Computed values

At the HSE06 ΔSCF on r2SCAN+rVV10 geometries level, a surface Zr atom (bonded to 6 O, and to N of the adsorbate; 1.5 Å below the adsorbate-free surface's top heavy atom) beside intact adsorbed SiH(NMe2)3 on OH-terminated m-ZrO2(-111) (4.5 bridging OH nm⁻²) (adsorbate coverage of 0.75 per nm²) (remark: its lab check passed, but had no case like this; its calibration, in a metal, may not carry over; a bond of the surface opens; less sure for a transition metal in a compound) shows a Zr 3d5/2 binding energy (referenced to the vacuum level of the adsorbate-free surface, calibrated to one measured line) of 185.95 eV.
At the PBEsol ΔSCF on r2SCAN+rVV10 geometries level, a Zr atom (in Cl3Zr; bonded to 3 Cl, and to 2 O of the surface) of the adsorbed product of the step ZrCl4 → ZrCl3* + Cl* on bare (-111) surface of monoclinic HfO2 (adsorbate coverage of 0.76 per nm²) (remark: its lab check passed, but had no case like this; its calibration, in a metal, may not carry over; the product may have lower forms; less sure for a transition metal in a compound) shows a Zr 3d5/2 binding energy (referenced to the vacuum level of the adsorbate-free surface, calibrated to one measured line) of 187.19 eV.